An Ag-for-Ti substitution in delta′-dititanium nitride [I41/amd] (site fraction 1/20) was studied in PBEsol, where its substitution energy equals 3.82 eV.
Within PBEsol, Bi substituting for As (9-fold site) in SrRh6As4 [P-6m2] (1 in 12) is found to have a substitution energy of 1.98 eV.
A Bi-for-Cd substitution in lead cadmium iodide (PbCdI4) [C2/m] (site fraction 1/6) was studied in HSE06+D3(BJ) (remark: doubtful: a missing or small moment may come from starting with too little spin, or none), where its substitution energy equals 2.12 eV.
A Hf-for-Zr substitution in YZrZn intermetallic [Cmcm] (site fraction 1/12) was studied in r2SCAN+SOC, where its substitution energy equals 0.10 eV.
Within HSE06, a Zn-for-Ru substitution in CsCl-type ruthenium monosilicide [Pm-3m] (site fraction 1/16) (remark: doubtful: it includes the strain energy of another functional's geometry) is found to have a substitution energy of 4.17 eV.
Within r2SCAN, Ag substituting for Hg in HgCr2Se4 [I41/amd] (1 in 4) is found to have a substitution energy of 0.34 eV.
Within HSE06, Sn substituting for Ge in Y4Ge2N [I4/mmm] (1 in 10) (remark: doubtful: it includes the strain energy of another functional's geometry) is found to have a substitution energy of 0.12 eV.
K substituting for Ba in BaMg2AuAg [I4mm] (1 in 5) was studied in PBEsol, where its substitution energy equals 1.26 eV.
As substituting for Al in MnAl [Pm-3m] (1 in 16) was studied in r2SCAN+rVV10, where its substitution energy equals 1.23 eV.
A Fe-for-Cu substitution in Ru3CuAl6 intermetallic [C2] (site fraction 1/4) was studied in PBEsol, where its substitution energy equals -0.69 eV.
Within r2SCAN+SOC, Re substituting for Cd in zinc-blende CdS [F-43m] (1 in 16) is found to have a substitution energy of 4.35 eV.
A Hf-for-Zr substitution in zirconium tantalum carbide (ZrTaC2) [R-3m] (site fraction 1/8) was studied in r2SCAN, where its substitution energy equals -0.15 eV.
Within LDA, a Ta-for-Zr substitution in cubic zirconium nitride (site fraction 1/27) (remark: doubtful: it includes the strain energy of another functional's geometry) is found to have a substitution energy of 1.75 eV.
Within r2SCAN, a Bi-for-Hf substitution (next to 6 Se) in a sheet of Hf3Zr2S4Se6 (site fraction 1/6) is found to have a substitution energy of 4.59 eV.
Within r2SCAN+rVV10, a Cd-for-In substitution in barium indium phosphide (Ba3In2P4) [C2/c] (site fraction 1/8) is found to have a substitution energy of 1.09 eV.
Cd substituting for Mg (4-fold site) in Mg2SiO4 [Cmc21] (1 in 20) was studied in MACE-MPA-0 (machine-learned potential), where its substitution energy equals 3.91 eV.
A Ge-for-Si substitution in SiN2 [Pa-3] (site fraction 1/8) was studied in vdW-DF-cx (remark: doubtful: it includes the strain energy of another functional's geometry), where its substitution energy equals 2.87 eV.
Within HSE06, Al substituting for Sn in CuSnBi [F-43m] (1 in 8) (remark: doubtful: it includes the strain energy of another functional's geometry) is found to have a substitution energy of 0.16 eV.
A N-for-C substitution (next to 1 Ti and 3 W) in WTiSiC3 [P3m1] (site fraction 1/12) was studied in LDA (remark: doubtful: it includes the strain energy of another functional's geometry), where its substitution energy equals -2.81 eV.
Within r2SCAN, a Sn-for-vanadium substitution in copper manganese vanadium oxide (CuMnVO4) [Cmcm] (site fraction 1/4) (remark: not the ground state) is found to have a substitution energy of 4.53 eV.
Within r2SCAN, a Bi-for-Sn substitution in Cu7Sn intermetallic [Fm-3m] (site fraction 1/4) (remark: doubtful) is found to have a substitution energy of 1.39 eV.
A Ge-for-Si substitution in Cu2HgSiS3Te [Cm] (site fraction 1/4) was studied in MACE-MPA-0 (machine-learned potential), where its substitution energy equals 0.56 eV.
A N-for-C substitution (next to 3 Ta and 3 W) in tantalum tungsten molybdenum carbide (TaWMo2C4) [P3m1] (site fraction 1/16) was studied in PET-OMat-S (machine-learned potential), where its substitution energy equals -1.62 eV.
Within LDA, a B-for-Si substitution (site 4 of 5) in Ge2Si5C [Cm] (site fraction 1/30) (remark: doubtful: it includes the strain energy of another functional's geometry) is found to have a substitution energy of 1.59 eV.